First-principles data

crystal; symmetry; functional; remark; energy of mixing from Cs2LiAgBr4 and Cs2LiAgCl4 in the P4mm structure [meV/atom]
Cs2LiAgBr3Cl; P4mm; r2SCAN meta-GGA; doubtful: the cell and its end members may not have kept one structure; 2.357
Cs2LiAgBrCl3; Pmm2; vdW-DF-cx; doubtful: it includes the strain energy of another functional's geometry; 7.406